r2SCAN run on Ta4FeRh [P4/mcc] finished: electrons per atom (filled shells, Ta 5d) = 4.0, band centre from the Fermi level (filled shells, Ta 5d) = -2.17 eV, electrons per atom (filled shells, Fe 3d) = 6.8, band centre from the Fermi level (filled shells, Fe 3d) = -2.36 eV, electrons per atom (filled shells, Rh 4d) = 8.2, band centre from the Fermi level (filled shells, Rh 4d) = -3.54 eV
r2SCAN run on Hf2TiNi3PdAs4 [Pm] finished: electrons per atom (filled shells, Pd 4d) = 9.1, band centre from the Fermi level (filled shells, Pd 4d) = -3.99 eV, electrons per atom (filled shells, As 4s) = 1.5, band centre from the Fermi level (filled shells, As 4s) = -12.28 eV, electrons per atom (filled shells, As 4p) = 3.8, band centre from the Fermi level (filled shells, As 4p) = -4.47 eV
r2SCAN run on LaTa2N4 [Cmcm] finished: electrons per atom (filled shells, La 5d) = 1.4, band centre from the Fermi level (filled shells, La 5d) = -4.38 eV, electrons per atom (filled shells, La 4f) = 0.3, band centre from the Fermi level (filled shells, La 4f) = -3.11 eV, electrons per atom (filled shells, Ta 5d) = 2.7, band centre from the Fermi level (filled shells, Ta 5d) = -4.91 eV
r²SCAN+rVV10 run on PdAuBi4 [P2_1/c] finished: electrons per atom (filled shells, Bi 6p) = 3.2, band centre from the Fermi level (filled shells, Bi 6p) = -2.90 eV
r2SCAN run on La2Pd9Sb3 [Cmcm] finished: electrons per atom (filled shells, La 5d) = 2.0, band centre from the Fermi level (filled shells, La 5d) = -2.88 eV, electrons per atom (filled shells, La 4f) = 0.2, band centre from the Fermi level (filled shells, La 4f) = -2.33 eV, electrons per atom (filled shells, Pd 4d) = 9.4, band centre from the Fermi level (filled shells, Pd 4d) = -3.01 eV
r²SCAN+U run on Mg2HfVO6 [P1] finished: electrons per atom (filled shells, Hf 5d) = 1.8, band centre from the valence band top (filled shells, Hf 5d) = -4.59 eV, electrons per atom (filled shells, V 3d) = 2.9, band centre from the valence band top (filled shells, V 3d) = -3.62 eV, electrons per atom (filled shells, O 2p) = 5.1, band centre from the valence band top (filled shells, O 2p) = -3.58 eV
r²SCAN+U run on Mn2TiF8 [C2/m] finished: electrons per atom (filled shells, Mn 3d) = 5.1, band centre from the valence band top (filled shells, Mn 3d) = -1.56 eV, electrons per atom (filled shells, Ti 3d) = 1.7, band centre from the valence band top (filled shells, Ti 3d) = -5.56 eV, electrons per atom (filled shells, F 2p) = 5.6, band centre from the valence band top (filled shells, F 2p) = -4.17 eV
r2SCAN run on Nb2ZnIn [I4/mmm] finished: electrons per atom (filled shells, In 5p) = 2.6, band centre from the Fermi level (filled shells, In 5p) = -3.15 eV
r2SCAN run on Pb4TiO6 [Cc] finished: electrons per atom (filled shells, O 2p) = 4.9, band centre from the valence band top (filled shells, O 2p) = -2.37 eV
r²SCAN+rVV10 run on AgPdTe3 [P-1] finished: electrons per atom (filled shells, Te 5p) = 4.2, band centre from the Fermi level (filled shells, Te 5p) = -3.19 eV
r2SCAN run on LaPd2PtGe [I4mm] finished: electrons per atom (filled shells, La 5d) = 2.0, band centre from the Fermi level (filled shells, La 5d) = -3.07 eV, electrons per atom (filled shells, La 4f) = 0.2, band centre from the Fermi level (filled shells, La 4f) = -2.39 eV, electrons per atom (filled shells, Pd 4d) = 9.3, band centre from the Fermi level (filled shells, Pd 4d) = -3.29 eV
r²SCAN+U run on CeTa3O9 [C2/m] finished: electrons per atom (filled shells, O 2p) = 4.9, band centre from the valence band top (filled shells, O 2p) = -4.61 eV
r²SCAN+rVV10 run on AgCuIn2Te4 [I-4] finished: electrons per atom (filled shells, Ag 4d) = 9.9, band centre from the valence band top (filled shells, Ag 4d) = -4.06 eV, electrons per atom (filled shells, Cu 3d) = 9.8, band centre from the valence band top (filled shells, Cu 3d) = -2.12 eV, electrons per atom (filled shells, In 5s) = 1.2, band centre from the valence band top (filled shells, In 5s) = -6.33 eV
r2SCAN run on antiperovskite Mn3CuN [Pm-3m] finished: electrons per atom (filled shells, Mn 3d) = 5.6, band centre from the Fermi level (filled shells, Mn 3d) = -2.85 eV, electrons per atom (filled shells, Cu 3d) = 9.7, band centre from the Fermi level (filled shells, Cu 3d) = -3.02 eV, electrons per atom (filled shells, N 2p) = 4.4, band centre from the Fermi level (filled shells, N 2p) = -6.21 eV
r²SCAN+U run on KNpSnBr6 [P-31c] finished: electrons per atom (filled shells, K 3p) = 6.0, band centre from the valence band top (filled shells, K 3p) = -13.24 eV, electrons per atom (filled shells, Np 6d) = 1.7, electrons per atom (filled shells, Np 5f) = 4.2, band centre from the valence band top (filled shells, Np 5f) = -0.32 eV, electrons per atom (filled shells, Sn 5s) = 2.0
r2SCAN run on Ca2MgSi2 [P4/mbm] finished: electrons per atom (filled shells, Si 3p) = 3.8, band centre from the Fermi level (filled shells, Si 3p) = -2.10 eV